Calculated properties

Formula	Symmetry	Theory	DOS near EF (about ±0.4 eV) [states/eV per atom]	Spin polarization P close to the Fermi level [%]	Maximum spin magnetic moment on a single atom [μ_B]
Cu3MnTe4	P-43m	WC	0.571	17.62	3.284